Within PBEsol on HSE06 geometries, the complex formed by a germanium-on-gallium substitution and a manganese-on-gallium substitution in GaN (gallium nitride) (charge +1, spin 2, about C1 symmetry, nucleus: Ga with 4 N at 1.93 to 1.95 Å, 3.21 Å from the atom with the most spin) (remark: the isotropic part lacks core polarization) is found to have an isotropic hf interaction constant a of ⁶⁹Ga of 19.7 MHz and a b(⁶⁹Ga) (axial hf term, A∥ = a + 2b) of 1.18 MHz.